{"formula": "vacancy-ordered double perovskite Cs2I6Sn", "xc": "B3LYP", "formation energy from the elements [eV atom⁻¹]": -1.0}
{"formula": "AsSb", "sg": "R3m", "xc": "r2SCAN, corrected for spin-orbit coupling", "formation energy from the elements [eV atom⁻¹]": 0.0}